intermetallic Y2CuZn2 [Immm, #71]
functional: r2SCAN meta-GGA
reflectivity at 450 nm: 50 %
reflectivity at 550 nm: 65 %
reflectivity at 633 nm: 64 %
reflectivity at 650 nm: 65 %

Ca3C3Se [P3m1, #156]
functional: r2SCAN shifted to the HSE06 gap
long-wavelength refractive index: 2.33
clamped-ion dielectric permittivity ε(∞): 5.42
n(589 nm): 2.66
optical birefringence (λ → ∞): 0.584
birefringence value (Δn) at λ = 589 nm: 0.853
absorption threshold for vertical transitions at α = 1 μm⁻¹: 2.31 eV

scandium manganese carbide Sc2Mn2C3 [C2/m, #12]
functional: r2SCAN meta-GGA
K0: 153 GPa

intermetallic CoNiGa3 [Imma, #74]
functional: r2SCAN meta-GGA
plasma energy ħω_p: 3.27 eV
rms electron group velocity at EF: 4.15 ×10⁵ m/s
ρλ: 20.8 ×10⁻¹⁶ Ω m²
smallest intraband plasma frequency: 2.48 eV
ħω_p (max): 4.44 eV
electrical resistivity times electron mean free path (ρ·λ) for transport along the best axis: 11.1 ×10⁻¹⁶ Ω m²

intermetallic FeCo4 [R-3m, #166]
functional: r2SCAN meta-GGA
reflectivity at 450 nm: 54 %
reflectivity at 550 nm: 50 %
reflectivity at 633 nm: 50 %
reflectivity at 650 nm: 51 %

intermetallic LiRuSn4 [I4/mcm, #140]
functional: r2SCAN meta-GGA
Ru 4d projected DOS at the Fermi level (states/eV per Ru atom): 0.47
Sn 5s projected DOS at the Fermi level (states/eV per Sn atom): 0.052
Sn 5p projected DOS at the Fermi level (states/eV per Sn atom): 0.36

barium copper sulfide BaCu2S2 [I41/amd, #141]
functional: r2SCAN meta-GGA
K0: 42 GPa

manganese scandium gallium sulfide MnScGaS4 [Pnma, #62]
functional: r2SCAN meta-GGA
dNN(Ga–S): 2.23 angstrom
dNN(Mn–S): 2.53 angstrom
dNN(Sc–S): 2.55 angstrom